First-principles data

Ga₃Ni (P3̄m1) | r2SCAN | cell volume per atom: 15.9 Å^3/atom
Nb₆O (C2/m) | r2SCAN | modulus of rigidity: 64 GPa | E-modulus: 174 GPa
Ac₃O₄ (P3̄m1) | r2SCAN | modulus of rigidity: 29 GPa | E-modulus: 77 GPa
MgHf14N14Cl14 (R-3) | r2SCAN | modulus of rigidity: 30 GPa | E-modulus: 77 GPa